DFT results

r2SCAN+rVV10 predicts that Ba2Zn (I4/mmm) has an imaginary part of the dielectric constant due to interband transitions at 0.5 eV of 24, an imaginary part of the dielectric constant due to interband transitions at 0.75 eV of 26, an imaginary part of the dielectric constant due to interband transitions at 1 eV of 24, an imaginary part of the dielectric constant due to interband transitions at 1.25 eV of 20, an imaginary part of the dielectric constant due to interband transitions at 1.5 eV of 17 and an imaginary part of the dielectric constant due to interband transitions at 2 eV of 8.8.
DFT-r2SCAN predicts that AlB2-type CaGa2 has an electronic density of states at the Fermi level N(EF) of 0.45 per eV per atom.
DFT-r2SCAN gives K2TiMo3O12 (R-3m) a density of states effective mass for electrons of 5.3 m_0, an effective conduction band density of states (300 K) of 3e+20 per cm³, a gap to the next-higher conduction band of 0.00 eV, a hole effective mass of 2.0 m_0, a hole density-of-states effective mass of 7.0 m_0 and a hole effective density of states (Nv) at room temperature of 4.7e+20 per cm³.
DFT-r2SCAN predicts that NdFe4Al8 (I4/mmm) has a distance between nearest iron atoms of 2.50 angstrom, a minimum Fe–Al interatomic distance of 2.54 angstrom and a minimum Nd–Al interatomic distance of 3.03 angstrom.
DFT-r2SCAN gives Rh2NbGe (I4/mmm) an EFG tensor eigenvalue Vzz for Ge of 8.80 ×10²¹ V/m², a η of the EFG at Ge of 0.00, an abs(CQ) for Ge of 41.7 MHz and a highest Ge NQR frequency of 6.95 MHz.
DFT-r2SCAN predicts that PrTi2Al20 (Fd-3m) has a Fermi-level DOS projected onto Pr 5d orbitals (per eV per Pr atom) of 0.39, a Fermi-level DOS projected onto Ti 3d orbitals (per eV per Ti atom) of 0.55 and a Fermi-level DOS projected onto Al 3p orbitals (per eV per Al atom) of 0.19.
DFT-r2SCAN gives ScHS (P-6m2) an ab-plane hole mass of 0.12 m_0 and a m*h,∥c of 0.93 m_0.
r2SCAN+rVV10 gives BaTe2 (Pnma) a B0 of 37 GPa.
DFT-r2SCAN gives Ba2Cu2Sn (C2/c) a LSPR quality factor −ε′/ε″ (λ = 633 nm) of 0.18, a solar absorptivity of the opaque material of 46 %, a T_lum (film thickness 10 nm) of 33 %, a width of the photon-energy range with hyperbolic dispersion of 0.00 eV and a mean imaginary dielectric constant ε₂ due to interband transitions at wavelengths of 800 to 2500 nm of 35.
r2SCAN+U shifted to the HSE06 gap predicts that α-iron(II) sulfate has a long-wavelength index of refraction of 1.70, an optical dielectric constant of 2.89, a refractive index at 589 nm of 1.72, a double refraction at long wavelengths of 0.015, an optical anisotropy Δn (589 nm) of 0.015 and an Abbe number Vd of 54.
DFT-r2SCAN gives MgZrIrPd (F-43m) a volume of 16.8 Å3/atom.
r2SCAN+rVV10 gives CaLa2N (R-3m) a width of the photon-energy range with hyperbolic dispersion of 0.00 eV and a mean imaginary dielectric constant ε₂ due to interband transitions at wavelengths of 800 to 2500 nm of 29.